DFT-r2SCAN gives a single B atom inserted into amorphous WSi₂ (mean of the values at each cell's most stable position) (remark: a most stable site has a host atom moved to another place, and a lower one may have been missed; a learned potential made the glass) a distance from B to the nearest host atom of 2.05 Å and a coordination number of B of 6.3.